First-principles data

amorphous SiO2 with 4.1 OH/nm², reaction GeH4 → GeH3* + H* (with the H going to the surface's O, opening one of the surface's Si-O bonds), A = 1.45 nm², P = 10 Pa | transition-state theory on ωB97M-V//r2SCAN+rVV10 (remark: r2SCAN+rVV10 missed its lab check on sticking probabilities; one patch of a glass that a learned potential made; the product can fall back, so it assumes a further step that takes 1 s; the reference surface relaxed to a lower form; the slab has a lower form; with estimated vibrations) | common logarithm of the net per-site reaction rate in s⁻¹ at 150 °C, competition from other reactions ignored -25.9 | common logarithm of the net per-site reaction rate in s⁻¹ at 250 °C, competition from other reactions ignored -20.7 | common logarithm of the net per-site reaction rate in s⁻¹ at 350 °C, competition from other reactions ignored -17.3 | common logarithm of the net per-site reaction rate in s⁻¹ at 450 °C, competition from other reactions ignored -16.2
fragmentation of an isolated YO(OH) molecule into YO⁻ and OH upon electron attachment | PBE0-D3(BJ)//ωB97X-D3(BJ) (remark: not checked against measurements) | Eth (thermochemical, 0 K) 3.27 eV
β-Si3N4 (space group P63/m), Si on N's site, charge +2, spin 1/2, on the N site with 3 Si at a mean 1.73 Å, about C1 symmetry, nucleus: N with 3 Si at 1.71 to 1.74 Å, 2.97 Å from the atom with the most spin | HSE06 hybrid DFT | isotropic ¹⁴N hfcc 12.2 MHz | dipolar hyperfine coupling T of ¹⁴N (A∥ = A_iso + 2T) 3.75 MHz | ¹⁴N nuclear quadrupole coupling constant -1.79 MHz | η 0.17 | net spin within the atom's Voronoi cell 0.070 electrons | PAW-sphere s spin population of the atom 0.005 electrons
the gas-phase reaction ZnMe(iBu) → ZnHMe + Me2C=CH2 | transition-state theory on r2SCAN-D4//PBE0-D3(BJ) (remark: not checked against measurements) | log10[k∞(200 °C)/s⁻¹] -4.9 | log10[k∞(300 °C)/s⁻¹] -1.8 | log10[k∞(400 °C)/s⁻¹] 0.5
silicon, complex formed by the H interstitial and substitutional Au, spin state with total moment 2 μB for defect charge 0 and 1 μB for defect charge -1 | HISS (remark: the spin is unsure; such values missed their lab check) | reorganization energy in charge state 0, from the optimized geometry of charge state -1 0.23 eV | reorganization energy in charge state -1, from the optimized geometry of charge state 0 0.20 eV
gallium nitride, Cu dopant on a Ga site, charge +1, spin 3/2, about C3v symmetry, nucleus: Ga with 4 N at 1.94 to 1.96 Å, 5.2 Å from the atom with the most spin | DD-PBE0 on HSE06 geometries (remark: the isotropic part lacks core polarization) | gallium-69 contact hyperfine constant -3.08 MHz | b(⁶⁹Ga) (axial hf term, A∥ = a + 2b) -0.07 MHz
F⁻ + ReOF⁺ ion-pair channel of gas-phase ReOF2 under electron impact | B2GP-PLYP-D3(BJ)//ωB97X-D3(BJ) (remark: not checked against measurements) | Eth (thermochemical, 0 K) 11.35 eV
surface-bound AlHI2 on aluminum-terminated Al3Ti(110) | detailed balance with unit sticking on r2SCAN+rVV10//rev-vdW-DF2 (remark: the same calculation in rev-vdW-DF2 missed its lab check on binding energies) | log10 k_des (s⁻¹) at 200 °C -8.2 | log10 k_des (s⁻¹) at 300 °C -3.8 | log10 k_des (s⁻¹) at 400 °C -0.7
gas-phase dissociative electron attachment e⁻ + Mo(NtBu)2(NH2) → Mo(NtBu)2⁻ + NH2 | B2GP-PLYP-D3(BJ)//ωB97X-D3(BJ) (remark: not checked against measurements) | Eth (thermochemical, 0 K) 3.05 eV
C (space group Fd-3m), F on C's site | DD-RSH-CAM | (+1/0) charge transition level above the VBM 1.33 eV | (+1/0) charge transition level below the CBM 4.23 eV | (0/−1) charge transition level above the VBM 3.65 eV | (0/−1) charge transition level below the CBM 1.91 eV
bare Ru(0001) surface, surface Ru atom (bonded to 9 Ru, and to O of the adsorbate; level with the adsorbate-free surface's top heavy atom) beside intact adsorbed BuOH, surface concentration Γ = 0.99 nm⁻² | PBEsol ΔSCF on r2SCAN+rVV10 geometries (remark: its lab check passed, but had no case like this) | binding energy Eb of the ruthenium 3d5/2 level with respect to the Fermi energy after calibration to one experimental line 279.85 eV | ΔBE(Ru 3d5/2) vs. the substrate peak -0.14 eV
germanium, Na interstitial, q = +1, defect density 1×10²⁰ cm⁻³, without phonon-carrier scattering | PBEsol (partly with r2SCAN force constants) + T-matrix and Boltzmann transport (remark: the same calculation in r2SCAN missed its lab check on dopants that give free carriers; the host's gap nearly or wholly closes in this functional) | lattice thermal conductivity reduction at 300 K 20 % | increase in thermal resistivity at 300 K 5.0 m K/kW